| Crystal | Space group | Theory | Result |
|---|---|---|---|
| Cs2 O2 Re1 S2 | C2/c | r2SCAN+rVV10 shifted to the HSE06 gap | calculated blueshift of the absorption onset from the bandgap 0.10 eV; absorption threshold for vertical transitions at α = 10 μm⁻¹ 1.98 eV; ideal solar cell efficiency for a 0.5 μm thick absorber with direct absorption only 14.4 % |
| Tl3Y2SbSe6 | C2/m | r2SCAN+rVV10 shifted to the HSE06 gap | calculated blueshift of the absorption onset from the bandgap 0.73 eV; absorption threshold for vertical transitions at α = 10 μm⁻¹ 2.12 eV; 589 nm absorption coefficient due to k-conserving transitions 9.5 per μm; ideal solar cell efficiency for a 0.5 μm thick absorber with direct absorption only 13.9 % |
| Rb₄P₂Se₆·4H₂O | Pnnm | r2SCAN shifted to the HSE06 gap | calculated blueshift of the absorption onset from the bandgap 0.76 eV; absorption threshold for vertical transitions at α = 10 μm⁻¹ 3.73 eV; 589 nm absorption coefficient due to k-conserving transitions 0.00 per μm; ideal solar cell efficiency for a 0.5 μm thick absorber with direct absorption only 5.2 % |
| Ir1 S1 Sb1 | P2₁/c | r2SCAN shifted to the HSE06 gap | calculated blueshift of the absorption onset from the bandgap 0.68 eV; absorption threshold for vertical transitions at α = 10 μm⁻¹ 2.46 eV; 589 nm absorption coefficient due to k-conserving transitions 1.5 per μm; ideal solar cell efficiency for a 0.5 μm thick absorber with direct absorption only 13.9 % |
| As2 Ba1 La1 Se6 | P2₁/c | r2SCAN+rVV10 shifted to the HSE06 gap | calculated blueshift of the absorption onset from the bandgap 0.40 eV; absorption threshold for vertical transitions at α = 10 μm⁻¹ 2.56 eV; 589 nm absorption coefficient due to k-conserving transitions 0.22 per μm; ideal solar cell efficiency for a 0.5 μm thick absorber with direct absorption only 15.5 % |
| Bi2 Cl1 Gd1 O4 | P4/mmm | r2SCAN shifted to the HSE06 gap | calculated blueshift of the absorption onset from the bandgap 0.83 eV; absorption threshold for vertical transitions at α = 10 μm⁻¹ 4.77 eV; 589 nm absorption coefficient due to k-conserving transitions 0.00 per μm; ideal solar cell efficiency for a 0.5 μm thick absorber with direct absorption only 2.2 % |
| C₁₄H₉IN₂ | P-1 | r2SCAN+rVV10 shifted to the HSE06 gap | calculated blueshift of the absorption onset from the bandgap 0.07 eV; absorption threshold for vertical transitions at α = 10 μm⁻¹ 2.94 eV; 589 nm absorption coefficient due to k-conserving transitions 0.00 per μm; ideal solar cell efficiency for a 0.5 μm thick absorber with direct absorption only 5.1 % |
| KHgMnBr₅ (potassium mercury manganese bromide) | C2/c | r2SCAN+U+rVV10 shifted to the HSE06 gap | calculated blueshift of the absorption onset from the bandgap 0.24 eV; absorption threshold for vertical transitions at α = 10 μm⁻¹ 3.20 eV; 589 nm absorption coefficient due to k-conserving transitions 0.00 per μm; ideal solar cell efficiency for a 0.5 μm thick absorber with direct absorption only 7.1 % |
| AlSiSe3 | P-31m | r2SCAN+rVV10 shifted to the HSE06 gap | calculated blueshift of the absorption onset from the bandgap 0.48 eV; absorption threshold for vertical transitions at α = 10 μm⁻¹ 3.32 eV; 589 nm absorption coefficient due to k-conserving transitions 0.00 per μm; ideal solar cell efficiency for a 0.5 μm thick absorber with direct absorption only 3.7 % |
| Cs1 K2 Po4 Ta1 | I-42m | r2SCAN shifted to the HSE06 gap+SOC | calculated blueshift of the absorption onset from the bandgap 0.05 eV; absorption threshold for vertical transitions at α = 10 μm⁻¹ 1.96 eV; 589 nm absorption coefficient due to k-conserving transitions 14 per μm; ideal solar cell efficiency for a 0.5 μm thick absorber with direct absorption only 31.5 % |
| intermetallic NaLi₂AcBi₂ | P-3m1 | r2SCAN shifted to the HSE06 gap+SOC | calculated blueshift of the absorption onset from the bandgap 0.74 eV; absorption threshold for vertical transitions at α = 10 μm⁻¹ 1.27 eV; 589 nm absorption coefficient due to k-conserving transitions 32 per μm; ideal solar cell efficiency for a 0.5 μm thick absorber with direct absorption only 0.6 % |
| TlNiTcF6 | Imma | r2SCAN+U shifted to the HSE06 gap | calculated blueshift of the absorption onset from the bandgap 0.07 eV; absorption threshold for vertical transitions at α = 10 μm⁻¹ 3.86 eV; 589 nm absorption coefficient due to k-conserving transitions 0.00 per μm; ideal solar cell efficiency for a 0.5 μm thick absorber with direct absorption only 5.1 % |
| NaOs₂Br₈ (sodium osmium bromide) | P-1 | r2SCAN+rVV10 shifted to the HSE06 gap | calculated blueshift of the absorption onset from the bandgap 0.06 eV; absorption threshold for vertical transitions at α = 10 μm⁻¹ 1.02 eV; 589 nm absorption coefficient due to k-conserving transitions 11 per μm; ideal solar cell efficiency for a 0.5 μm thick absorber with direct absorption only 25.0 % |
| MgTi₃V₅O₁₆ (magnesium titanium vanadium oxide) | P1 | r2SCAN+U shifted to the HSE06 gap | calculated blueshift of the absorption onset from the bandgap 0.07 eV; absorption threshold for vertical transitions at α = 10 μm⁻¹ 1.76 eV; 589 nm absorption coefficient due to k-conserving transitions 9.8 per μm; ideal solar cell efficiency for a 0.5 μm thick absorber with direct absorption only 29.9 % |
| Ag₄Hg₃Sn₂Se₉ (silver mercury tin selenide) | P1 | r2SCAN+rVV10 shifted to the HSE06 gap | calculated blueshift of the absorption onset from the bandgap 0.08 eV; absorption threshold for vertical transitions at α = 10 μm⁻¹ 2.07 eV; 589 nm absorption coefficient due to k-conserving transitions 11 per μm; ideal solar cell efficiency for a 0.5 μm thick absorber with direct absorption only 29.2 % |
| AsTeAt | P3m1 | r2SCAN shifted to the HSE06 gap+SOC | calculated blueshift of the absorption onset from the bandgap 0.21 eV; absorption threshold for vertical transitions at α = 10 μm⁻¹ 0.87 eV; 589 nm absorption coefficient due to k-conserving transitions 63 per μm; ideal solar cell efficiency for a 0.5 μm thick absorber with direct absorption only 15.8 % |